Formula, Symmetry, System, Theory, Result
MgYPd₄Sn₂(101̄0) surface, "R3̄m, No. 166", 6.7 Å thick film, optPBE-vdW, density of states within about 0.2 eV of the Fermi level 0.535 states/eV per atom
ZrTe₃ (zirconium tritelluride), "P2₁/m, No. 11", "free-standing 2D crystal, 1L", r²SCAN+D3(BJ), cleavage energy 0.4 J/m²